Computed values

formula & symmetry & method & cell volume per atom [A^3/atom] \\
\hline
Pt3PdLu4Si4 & C2, monoclinic & r²SCAN & 19 \\
Zr4Mg5 & I4/mmm, tetragonal & GGA-PBEsol & 22 \\
γ-FeLiO2 & - & MACE-MPA-0 (machine-learned potential) & 10 \\
Ag5F3Br2 & C2/m, monoclinic & GGA-PBEsol & 17 \\